{"formula": "amorphous Al2O3 surface with OH at an areal density of 7.2 nm⁻²", "case": "surface Al atom (bonded to 5 O, and to F of the adsorbate; 3.5 Å below the adsorbate-free surface's top heavy atom) beside intact adsorbed ClF3, adsorbed at an areal density of 0.90/nm²", "xc": "r2SCAN ΔSCF on r2SCAN+rVV10 geometries", "remark": "its lab check passed, but had no case like this; one small patch, and a learned potential made the glass; the surface is metastable, as it has a lower form; at best metastable, as a reacted form is lower", "ΔEB(Al 2p3/2) relative to the substrate line [eV]": 0.10, "Al 2p3/2 initial-state shift vs. the substrate line [eV]": 0.03, "relaxation contribution to the Al 2p3/2 chemical shift with respect to the substrate peak [eV]": 0.07}